When Ca6Si2O in Fm-3m is calculated with PBEsol+D3(BJ) (remark: doubtful: it includes the strain energy of another functional's geometry), the ΔHf is -1.00 eV atom⁻¹. We ran PBEsol on Mg2Sn (magnesium stannide) in P6_3/mmc (using the Mg2Ga cell parameters) and found that its e-ph resistivity at 300 K (I ∥ ab) is 6.718 micro-ohm cm, its phonon contribution to the c-axis resistivity at 300 K is 7.576 micro-ohm cm, its EPC constant λ is 0.422 and its mean free path le of conduction electrons at 300 K is 14.76 nm. When Ca3SnSe4 in P4/mmm (-2.4% equibiaxial strain in (001), other strain components zero) is calculated with HSE06, the calculated min. direct gap is 0.498 eV, the energy difference ΔE with respect to the unstrained lattice is 14.28 meV/atom and the average in-plane stress (tensile positive) is -3.837 GPa. When Ti2Cu in I4/mmm is calculated with r2SCAN, the bulk resistivity × MFP, basal plane is 15.26 10⁻¹⁶ Ω m² and the product of resistivity and electron mean free path along the c direction is 21.38 10⁻¹⁶ Ω m². When Li2SnO3 (lithium stannate) in Cmmm (under uniaxial strain of +2.4% in the [100] direction) is calculated with HSE06+BSE, the binding energy of the first direct exciton is 0.508 eV, the spectral position of the lowest-energy bright exciton is 3.828 eV and the n at 589 nm including e–h interaction is 1.914. When Ga3B2P5 in Imm2 is calculated with r2SCAN, the ΔHf is -0.34 eV atom⁻¹. When Sr3Ca2Bi2O2 in P-4m2 is calculated with PBEsol, the CBM effective mass is 0.17 m_0. When BaHgAsH in P4/nmm (ε_biax = -1.5% in the (001) plane) is calculated with LDA, the DOS near EF (about ±0.2 eV) is 0.110 states/eV per atom, the energy difference ΔE with respect to the unstrained lattice is 1.680 meV/atom and the average in-plane stress (tensile positive) is -0.804 GPa. When ScAlN2 in C2/m is calculated with PBEsol, the average distance from the Al site to its 6 nearest neighbors is 2.107 Å. We ran r2SCAN50 on In5NP2As2 in R3m (ε_biax = -1.6% in the (0001) plane) and found that its calculated electronic band gap is 1.36 eV. We ran HSE06 on MgRh5 in P-62m (ε_biax = +1% in the (0001) plane) and found that its DOS near EF (about ±0.2 eV) is 0.606 states/eV per atom, its energy difference ΔE with respect to the unstrained lattice is 3.536 meV/atom and its average in-plane stress (tensile positive) is 4.072 GPa. When Cu2CdPbS2Te2 in Fmm2 (at p = 2 GPa) is calculated with r2SCAN (remark: without LO-TO splitting), the ω_max(Γ) is 270 cm⁻¹. We ran r2SCAN on BeTa in Cmcm (using the BeZr cell parameters) and found that its calculated electronic band gap is 0.00 eV. We ran PET-OMat-S (machine-learned potential) on Pb4GeTe5 in Immm and found that its bulk modulus B is 39 GPa. When CaSc2Ni3 in P4/mmm is calculated with PBEsol, the atomic volume is 16.5 Å³/atom. When Al3As2Sb in I-4m2 (ε_biax = +0.75% in the (110) plane) is calculated with PBEsol, the atomic volume is 25.0 Å³/atom.